Simulation summary

## Cl5Dy3S2 in #62
r²SCAN results
bulk modulus: 55 GPa

## Cu8Fe2O21P4 in #5
r2SCAN+U results
bulk modulus: 105 GPa

## CdCsSmTe3 in #63
r2SCAN+rVV10 results
bulk modulus: 21 GPa

## CuHf2Zn in #225
r²SCAN results
bulk modulus: 130 GPa